DFT results

| crystal | symmetry | case | functional | result |
|---|---|---|---|---|
| orthorhombic SrGa₂In₂ | Imm2 | biaxially strained by -1.6% in the (010) plane | SevenNet-l3i5 (machine-learned potential) | E_strain 1.405 meV/atom; mean in-plane normal stress in the tension-positive convention -0.557 GPa |
| tetragonal CoNi₃Si₈ | P4/mmm | biaxially strained by +2% in the (001) plane | GGA-PBE | calculated bandgap 0.00 eV |